First-principles data

Task: estimate the r²SCAN result for one impact of a neutral 15 eV Ar atom on F-bearing amorphous Al2O3, rearranged (θ = 0°, impact point 0.1 Å from the uppermost Al atom, impact parameter 0.84 Å to an F at +1.3 Å and 0.10 Å to an Al at 0 Å relative to the top, Ts = 0 K, at the instant of maximum projectile force) (remark: not checked against measurements; one trajectory, not a mean; a learned potential made the glass).
Answer: potential energy with respect to the substrate at rest and the projectile at infinite separation 4.20 eV

Task: estimate the PBEsol on r2SCAN geometries result for one impact of a neutral 25 eV Ar atom on rearranged form of bare β-Si3N4(0001) (incident along the normal, aimed at a point 0.1 Å from the highest Si atom, on a line that passes 0.10 Å from Si 0.6 Å below the top and 1.66 Å from N at the top, slab at 0 K, at the moment of the greatest force on the projectile) (remark: not checked against measurements; one trajectory, not a mean).
Answer: potential energy with respect to the substrate at rest and the projectile at infinite separation 13.96 eV

Q: What does r2SCAN+rVV10 on r2SCAN geometries give for one impact of a neutral 50 eV Ar atom on F-bearing amorphous SiO2, rearranged (incidence along the surface normal, lateral distance 0.56 Å to the F atom 1.4 Å below the top and 0.92 Å to the Si atom 2.3 Å below the top, slab temperature 0 K, at peak projectile force) (remark: not checked against measurements; one trajectory, not a mean; a learned potential made the glass)?
A: The potential energy with respect to the substrate at rest and the projectile at infinite separation is 15.71 eV.

Q: What does r²SCAN give for one impact of a neutral 25 eV Ar atom on bare a-InGaZnO4 surface (incidence along the surface normal, lateral distance 1.57 Å to the Ga atom 1.9 Å below the top and 1.76 Å to the O atom 2.2 Å below the top, slab temperature 0 K, at peak projectile force) (remark: not checked against measurements; one trajectory, not a mean; a learned potential made the glass)?
A: The potential energy with respect to the substrate at rest and the projectile at infinite separation is 5.12 eV.

Q: What does RPBE on r2SCAN geometries give for one impact of a neutral 50 eV Ne atom on clean Si(100) surface with the p(2×2) buckled-dimer reconstruction (normal impact on a slab at 0 K, aimed 0.1 Å away from the topmost Si, with a top Si atom 0.10 Å off the incident axis and another Si, 1.4 Å deep, 1.82 Å off it, taken when the force acting on the projectile is strongest) (remark: not checked against measurements; the pseudopotentials make the closest collision's repulsion too low; one trajectory, not a mean)?
A: The potential energy with respect to the substrate at rest and the projectile at infinite separation is 28.89 eV.

Q: What does r2SCAN+rVV10 on r2SCAN geometries give for one impact of a neutral 75 eV Ar atom on pristine W(110) (θi = 0°, aim point 0.1 Å off the centre of the largest gap between the top atoms, impact parameters 1.57 Å and 1.73 Å to two W atoms at the top, T = 0 K, at the instant of maximum force on the projectile) (remark: not checked against measurements; one trajectory, not a mean)?
A: The potential energy with respect to the substrate at rest and the projectile at infinite separation is 51.26 eV.

Q: What does PBEsol on r2SCAN geometries give for one impact of a neutral 50 eV Ar atom on pristine Mo(110) (75° off-normal incidence, aimed along a line 1.79 Å from one top-layer Mo atom and 1.24 Å from another, substrate temperature 0 K, at the instant of maximum force on the projectile) (remark: not checked against measurements; one trajectory, not a mean)?
A: The potential energy with respect to the substrate at rest and the projectile at infinite separation is 2.55 eV.